amorphous MoO₃ with 4.1 × 10¹⁴ OH/cm² (model of Mo native oxide), reaction Ru(dmpd)2 → Ru(dmpd)* + dmpd* (Ru(dmpd)2 = bis(2,4-dimethylpentadienyl)ruthenium), simulation cell cross-section 1.46 nm² by optB88-vdW//r2SCAN+rVV10 (remark: r2SCAN+rVV10 missed its lab check on barriers; a structure isn't fully relaxed; from a constrained structure, not a true saddle; includes a surface proton's move; its electronic state is in doubt; one patch of a glass that a learned potential made) → activation barrier (from the adsorbed state) 2.38 eV
amorphous TiO2 with 4.1 OH per nm², reaction O-[C4H12NSi]* + Ru(EtCp)2 → O-Ru(EtCp)* + [C4H12NSi]EtCp* (Ru(EtCp)2 = bis(ethylcyclopentadienyl)ruthenium) at a full inhibitor layer of bis(dimethylamino)dimethylsilane (bound by SiMe2(NMe2)2 + H* → SiC4H12N* + C2H7N; 2.0 per nm²), less one molecule per cell,, 1.46 nm² cell, gas at 10 Pa by transition-state theory on HSE06-D3(BJ)//r2SCAN+rVV10 (remark: not checked against measurements; an unconfirmed saddle; one patch of a glass that a learned potential made; with estimated vibrations) → log10 of the rate constant of the reaction from the adsorbed state in s⁻¹ (250 °C) -23.6
amorphous SiOCN (hydrogen content 11 at.%, cell composition Si₄₀O₄₀N₁₈C₁₀H₁₄), one Kr atom by transition-state theory on rev-vdW-DF2 on r2SCAN+rVV10 geometries (remark: not checked against measurements; the glass is a bond-switching model; may hold only below about 10^4 Pa; uncertain by an order of magnitude or more; a real film may be far more permeable) → log10 of the permeability in mol/(m s Pa) (dilute gas, 25 °C, median over 5 cells) -42.6
a-InGaZnO₄ with a surface OH coverage of 6.9 per nm², reaction HfCl4 → HfCl3* + Cl* at a full inhibitor layer of aniline (bound by aniline + OH* → C6H6N* + H2O; 4.3 per nm²), surface cell area 1.16 nm², p = 10 Pa by transition-state theory on optB88-vdW//r2SCAN+rVV10 (remark: not checked against measurements; an unconfirmed saddle; one patch of a glass that a learned potential made; the product can fall back, so it assumes a further step that takes 1 s; the slab has a lower form; with estimated vibrations) → log10 of the net rate per site in s⁻¹, ignoring competing reactions (150 °C) -17.2, log10 of the net rate per site in s⁻¹, ignoring competing reactions (250 °C) -16.6, log10 of the net rate per site in s⁻¹, ignoring competing reactions (350 °C) -16.2